{"formula": "Cr₂MoV₂", "sg": "R3̄m, no. 166", "xc": "DFT (r2SCAN)", "avg. Bader vol. (V) [Å^3]": 11.0, "avg. Bader vol. (Mo) [Å^3]": 17.2, "avg. Bader vol. (Cr) [Å^3]": 12.7}
{"formula": "CaZn₂Br₆·6H₂O", "sg": "C2/m, no. 12", "xc": "r2SCAN+rVV10 shifted to the HSE06 gap", "direct-transition absorption onset at α = 1 × 10⁴ cm⁻¹ [eV]": 5.09, "computed absorption threshold measured from the band-gap energy [eV]": 0.07, "direct-transition absorption onset at α = 10 × 10⁴ cm⁻¹ [eV]": 5.72, "absorption coefficient at 589 nm from direct transitions [per μm]": 0.00, "ideal solar cell efficiency η (thickness L = 0.5 μm, direct absorption) [%]": 0.0}
{"formula": "Ti3Co4As4", "sg": "Pm", "xc": "DFT (r2SCAN)", "cell volume per atom [Å^3/atom]": 14.3}
{"formula": "Ir₃Si₇Y", "sg": "R3̄c, no. 167", "xc": "DFT (r2SCAN)", "reflectivity (450 nm) [%]": 48, "reflectivity (550 nm) [%]": 46, "reflectivity (633 nm) [%]": 47, "reflectivity (650 nm) [%]": 48}
{"formula": "Ba2SiS4", "sg": "P21/c", "xc": "r2SCAN+rVV10", "electron band mass [m_0]": 2.20}
{"formula": "CuAu3In", "sg": "Pmmn", "xc": "DFT (r2SCAN)", "Vzz at the Cu nucleus [×10²¹ V/m²]": -2.37, "asymmetry parameter η of the Cu EFG tensor": 0.21, "magnitude of e²qQ/h at the Cu site [MHz]": 12.6, "maximum copper nuclear quadrupole resonance (NQR) frequency [MHz]": 6.34, "Vzz at the In nucleus [×10²¹ V/m²]": -11.5, "asymmetry parameter η of the In EFG tensor": 0.65}
{"formula": "La₂MgOSc", "sg": "P4/mmm, no. 123", "xc": "DFT (r2SCAN)", "avg. Bader vol. (La) [Å^3]": 29.5, "avg. Bader vol. (Sc) [Å^3]": 25.5, "avg. Bader vol. (Mg) [Å^3]": 24.1, "avg. Bader vol. (O) [Å^3]": 13.3}
{"formula": "Co₃W", "sg": "I4/mmm, no. 139", "xc": "DFT (r2SCAN)", "ε″ (interband, 0.5 eV)": 30, "ε″ (interband, 0.75 eV)": 30, "ε″ (interband, 1 eV)": 40, "ε″ (interband, 1.25 eV)": 51, "ε″ (interband, 1.5 eV)": 44, "ε″ (interband, 2 eV)": 32}
{"formula": "Al₈Ba₃Y", "sg": "R3m, no. 160", "xc": "DFT (r2SCAN)", "ρλ figure of merit along the worst transport axis [×10⁻¹⁶ Ω m²]": 23.9}
{"formula": "Al₄Ge₂LaNi", "sg": "R3̄m, no. 166", "xc": "DFT (r2SCAN)", "La 5d electron count per atom (filled states)": 2.0, "La 5d-band center vs. EF (occupied states) [eV]": -2.55, "La 4f electron count per atom (filled states)": 0.2, "La 4f-band center vs. EF (occupied states) [eV]": -1.52, "Ni 3d electron count per atom (filled states)": 8.9, "Ni 3d-band center vs. EF (occupied states) [eV]": -2.36}
{"formula": "La4GeSbSe2", "sg": "P2/m", "xc": "r2SCAN+rVV10", "density of states at the Fermi level with spin-orbit coupling [per eV per atom]": 0.29}
{"formula": "BaLaCu2Si2", "sg": "P-3m1", "xc": "DFT (r2SCAN)", "avg. Bader vol. (Ba) [Å^3]": 27.9, "avg. Bader vol. (La) [Å^3]": 22.3, "avg. Bader vol. (Cu) [Å^3]": 19.2, "avg. Bader vol. (Si) [Å^3]": 25.8}
{"formula": "CaCl₅K₂Na", "sg": "Cmc2₁, no. 36", "xc": "r2SCAN+rVV10", "hole effective mass along the a axis [m_0]": 7.9, "c-axis hole mass mh,c [m_0]": 20}
{"formula": "CrO₆PuZn", "sg": "P3̄1c, no. 163", "xc": "r2SCAN shifted to the HSE06 gap", "computed absorption threshold measured from the band-gap energy [eV]": 0.05, "direct-transition absorption onset at α = 10 × 10⁴ cm⁻¹ [eV]": 1.82, "absorption coefficient at 589 nm from direct transitions [per μm]": 24, "ideal solar cell efficiency η (thickness L = 0.5 μm, direct absorption) [%]": 26.2}
{"formula": "Mn5O8", "sg": "C2/m", "xc": "r2SCAN+U", "Mn 3d electron count per atom (filled states)": 4.9, "normalized first moment of the occupied Mn 3d projected density of states about the VBM [eV]": -3.59, "O 2p electron count per atom (filled states)": 5.0, "normalized first moment of the occupied O 2p projected density of states about the VBM [eV]": -3.79}
{"formula": "AsAu₂Ba₂Sn", "sg": "P6̄m2, no. 187", "xc": "DFT (r2SCAN)", "cell volume per atom [Å^3/atom]": 29.9}
{"formula": "Ni₂P₃Pd₄", "sg": "Amm2, no. 38", "xc": "DFT (r2SCAN)", "ρλ figure of merit along the worst transport axis [×10⁻¹⁶ Ω m²]": 15.1}
{"formula": "As₃HfZr₂", "sg": "Immm, no. 71", "xc": "DFT (r2SCAN)", "average imaginary part of the interband relative permittivity (800–2500 nm)": 18}
{"formula": "At₂Ca₂Te", "sg": "P3̄m1, no. 164", "xc": "r2SCAN shifted to the HSE06 gap with spin–orbit coupling", "refractive index perpendicular to the c axis at 589 nm": 2.40, "refractive index along the c axis at 589 nm": 2.38}
{"formula": "NiS₆Ta₃", "sg": "P6₃22, no. 182", "xc": "DFT (r2SCAN)", "logarithmic derivative of the magnetic moment with respect to volume": 0.39, "incompressibility K [GPa]": 88.4}
{"formula": "Bi₄CaIn₂Sr₂", "sg": "C2/m, no. 12", "xc": "r2SCAN+rVV10", "cell volume per atom [Å^3/atom]": 32.9}
{"formula": "Rh₃SbZn₂", "sg": "P3̄m1, no. 164", "xc": "DFT (r2SCAN)", "stiffness matrix element C11 [GPa]": 286, "stiffness matrix element C12 [GPa]": 150, "stiffness matrix element C13 [GPa]": 130, "stiffness matrix element C33 [GPa]": 293, "stiffness matrix element C44 [GPa]": 37.7, "stiffness matrix element C14 [GPa]": 27.9}
{"formula": "Bi₃S₆Sb", "sg": "P2₁/m, no. 11", "xc": "r2SCAN+rVV10 shifted to the HSE06 gap", "RI (long-wavelength limit)": 3.41, "ε_inf": 11.6, "index of refraction at 589 nm": 4.24, "long-wavelength refractive-index anisotropy": 0.312, "birefringence at a wavelength of 589 nm": 0.920, "direct-transition absorption onset at α = 1 × 10⁴ cm⁻¹ [eV]": 1.74}
{"formula": "Ag₂AuBa₅O", "sg": "Cmc2₁, no. 36", "xc": "DFT (r2SCAN)", "Ba–O nearest-neighbor distance [angstrom]": 2.42, "Ba–Au nearest-neighbor distance [angstrom]": 3.21, "Ba–Ag nearest-neighbor distance [angstrom]": 3.48}